DFT results

We ran HSE06+D3 on HgSeSO₇ (space group P2₁/c, No. 14) and found that its net magnetic moment μ is 0.00 μ_B/atom.